DFT results

With r²SCAN, we obtain for tetragonal InKO2 (I-42d, #122) a mean atomic volume of 17.9 Å³ per atom. With HSE, we obtain for monoclinic HfGa4O8 (C2/m, #12) a mean atomic volume of 11.7 Å³ per atom.